Q: What does DFT (PBEsol) give for the Al impurity on the (0001) surface of ruthenium (Ru) (P6_3/mmc) (unreconstructed, with the A step (close-packed, with a square microfacet), on the vicinal (01-19) surface with terraces 10.5 Å wide on average, between A and B steps in turn, one Al per 8.1 Å of step, with Al as an adatom on the terrace, in an fcc hollow)?
A: The Δz above the unrelaxed top layer of the terrace is 1.86 Å and the nearest Al–Ru separation is 2.49 Å.

Q: What does rev-vdW-DF2 give for the reaction MoF5* → MoF4* + F* on Mo(321) (remark: this method puts whole depositions too far uphill)?
A: The reaction energy with each species adsorbed separately is -1.45 eV.

Q: What does r2SCAN+rVV10 give for AlCl3 adsorbed on the clean IrO2(110) surface (coverage 0.83 per nm², intact) (remark: this method missed its lab check; partly dissociated, with a bond stretched by over 18%; the thin slab distorts; counts from the monomer, though the vapour can be largely dimers)?
A: The energy of adsorption, negative when adsorption is favorable is -4.27 eV.

Task: estimate the DD-PBE0 result for interstitial O in amorphous In-Ga oxide (In:Ga = 1:1) (at a site where it rests at charge 0 as a peroxide ion, with O bonded to In at 2.24 Å, In at 2.39 Å, In at 2.63 Å, and O bonded to In at 2.13 Å, In at 2.17 Å, Ga at 2.34 Å) (remark: a learned potential made the glass; not checked against measurements, and a related check on crystals missed; a single hole may be bound too weakly; one site in one model; a lower form of another sort isn't counted).
Answer: charge-state transition level (0/-1) under the CBM 1.00 eV, charge-state transition level (-1/-2) under the CBM 1.99 eV, charge-state transition level (0/-1) referenced to the VBM 2.50 eV and charge-state transition level (-1/-2) referenced to the VBM 1.51 eV

Q: What does r2SCAN meta-GGA give for an interstitial Co atom in tantalum (Ta) (Im-3m)?
A: The Co Bader charge is -1.32 e, the local magnetic moment on Co is 0.0 μ_B, the relaxation volume is 16.3 Å3 and the nearest Co–Ta separation is 2.19 Å.

Task: estimate the RPBE at r2SCAN's lattice result for the complex formed by an interstitial H atom and a vacant O site in m-hafnium oxide (charge -1, at a 4-fold site of O, C1 symmetry, local vibrational mode: the 3rd highest of 3) (remark: may lie within the host's longitudinal optical band).
Answer: harmonic wavenumber ν̃ 810 cm⁻¹

Q: What does r2SCAN+rVV10 give for a free-standing (11-20) film of 10 cation layers cut from wurtzite (P63mc) ZnO (with 1 HCl taken up on each face per 29 Å² cell) (remark: not checked against measurements)?
A: The layer-averaged cation Bader charge (cation layer 1 from the surface, mean of top and bottom) is 1.25 e, the layer-averaged cation Bader charge (cation layer 2 from the surface, mean of top and bottom) is 1.27 e, the layer-averaged cation Bader charge (cation layer 3 from the surface, mean of top and bottom) is 1.27 e, the layer-averaged cation Bader charge (cation layer 4 from the surface, mean of top and bottom) is 1.27 e and the layer-averaged cation Bader charge (cation layer 5 from the surface, mean of top and bottom) is 1.27 e.

Task: estimate the ωB97M-V//ωB97X-D3(BJ) result for gaseous Ir(O)H2 (name: dihydridooxoiridium) (remark: not checked against measurements).
Answer: vertical IE 9.80 eV, ionization energy (adiabatic) 9.16 eV, electron affinity at the fixed neutral geometry 1.97 eV, adiabatic EA 2.16 eV and anion vertical detachment energy 2.33 eV